Computed values

| formula | symmetry | case | theory | remark | result |
|---|---|---|---|---|---|
| Ge₂Sb₂S₅ | - | freestanding sheet, bilayer, 180° twist, S on top of S | DFT-LDA | - | E_vac − E_CBM 5.1 eV |
| MnCoRu₂O₆ (manganese cobalt ruthenium oxide) | #146 | superlattice with a 1 + 1 repeat | DFT (r2SCAN) | not the ground state | calculated electronic band gap 0.0 eV |
| NaNbO3 | Amm2 | - | DFT (PBEsol) | - | electron effective mass 0.49 m0 |
| CoNiAs₂ (cobalt nickel arsenide) | #164 | - | SevenNet-0 (machine-learned potential) | - | formation energy from the elements -0.3 eV atom⁻¹ |
| MnS₂ (manganese sulfide) | - | freestanding sheet | DFT-LDA | not the ground state | calculated electronic band gap 0.0 eV |
| CoPtNi intermetallic | #156 | - | DFT (PBEsol) | - | lattice parameter a 2.617 angstrom; length of lattice vector c 6.210 angstrom; theoretical density 14.09 g/cm³; mean nearest-neighbor separation 2.481 angstrom; mean Pt–neighbor distance (12 nearest neighbors) 2.629 angstrom |
| Zn4S2SeTe | Pm | - | HSE06@PBE | - | calculated electronic band gap 1.7 eV |
| MoB₂ (molybdenum boride) | #194 | - | PW91 | - | mean density of states in a window of roughly ±0.4 eV centred on EF 0.268 states/eV per atom |
| Ca2PbSn5 | Pmmm | - | PET-OMat-S (machine-learned potential) | - | formation energy from the elements -0.4 eV atom⁻¹ |
| AgIr intermetallic | #129 | superlattice with a 2 + 2 repeat | DFT (PBE) | - | theoretical density 15.50 g/cm³; mean nearest-neighbor separation 2.710 angstrom; lattice parameter a 2.787 angstrom; length of lattice vector c 8.282 angstrom; mean Ir–neighbor distance (12 nearest neighbors) 2.781 angstrom; mean Ag–neighbor distance (12 nearest neighbors) 2.892 angstrom |
| Al₄V₂ScHfSb₄ | #21 | superlattice with a 2 + 2 repeat | DFT (PBE) | - | mean density of states in a window of roughly ±0.4 eV centred on EF 0.536 states/eV per atom |
| Ga₄SbPAs₂ | #7 | superlattice with a 2 + 2 repeat | PET-OMat-S (machine-learned potential) | - | Hill shear modulus 37.88 GPa; Hill-averaged Young's modulus 93.18 GPa |
| FeW intermetallic | #129 | superlattice with a 2 + 2 repeat | RPBE | not the ground state | mean density of states in a window of roughly ±0.4 eV centred on EF 0.900 states/eV per atom; spin polarization around the Fermi energy -1.74 %; largest atomic spin magnetic moment 1.812 μB |
| AlGaAs2 | P3m1 | 1 + 1 superlattice | hybrid DFT (HSE06) | - | calculated electronic band gap 1.6 eV |
| HfZrV2Si2Ge2 | Pmm2 | 1 + 1 superlattice | DFT (PBEsol) | - | formation energy from the elements -0.4 eV atom⁻¹ |
| PdPtGeSi | Pm | 1 + 1 superlattice | DFT (PBE) | - | formation energy from the elements -0.5 eV atom⁻¹ |